First-principles data

reduced-density amorphous InGaZnO4 (ρ = 5.24 g cm⁻³), H atom (neighbours Ga at 1.65 Å (which has 3 O), Zn at 1.94 Å (3 O); nearest O at 2.58 and 2.74 Å) at an O vacancy holding one H (charge 0; as H on metal; the missing O was bonded to 1 In, 1 Ga and 1 Zn; nearest metals Ga at 1.9 Å, Zn at 2.3 Å, In at 2.3 Å, Zn at 2.7 Å and In at 3.2 Å) by LAK on r2SCAN geometries (remark: a learned potential made the glass; it may ionize in a larger cell; this form is never the stable one in HSE06) => integrated s spin density within the atom's PAW sphere 0.011 electrons
cleavage of the NO2–O bond in gas-phase NO3, parent molecule: the neutral radical of the nitrato ligand by r2SCAN-D4//ωB97X-D3(BJ) (remark: not checked against measurements) => bond dissociation energy D_0 2.47 eV